Q: What does HSE06 hybrid DFT give for hexagonal NbZrN2 (P6_3mc)?
A: The D(E) averaged from about 0.4 eV below to about 0.4 eV above EF is 0.297 states/eV per atom, the G_Hill is 156.3 GPa, the VRH Young's modulus is 398.5 GPa, the elastic stiffness coefficient c11 is 469.0 GPa, the elastic stiffness coefficient c12 is 184.7 GPa and the elastic stiffness coefficient c13 is 200.2 GPa.

Q: What does PET-MAD-S 1.6 (machine-learned potential) give for orthorhombic Zn2Ir3Y3Mg (Amm2)?
A: The average volume per atom is 19.4 A^3/atom.

Task: estimate the PBEsol+SOC result for O substituting for F in KAgF4 (I4/mcm) (12.5% O).
Answer: net spin magnetisation per cell 0.998 Bohr magnetons, largest local spin magnetic moment μ_spin 0.737 Bohr magnetons and maximum on-site orbital magnetic moment (absolute value) 0.021 Bohr magnetons

Task: estimate the HSE06 hybrid DFT result for the (110) surface of RuSn4 (Ccce) (10.9 Å film).
Answer: D(E) averaged from about 0.2 eV below to about 0.2 eV above EF 0.381 states/eV per atom